First-principles data

Q: What does RPBE give for B at the Σ5 (001) twist grain boundary in bcc Mo (one solute atom per 0.99 nm²) (remark: the same calculation in r2SCAN missed its lab check)?
A: The minimum segregation energy over all sites, relative to an interstitial site in bulk Mo (negative if bound) is -3.17 eV.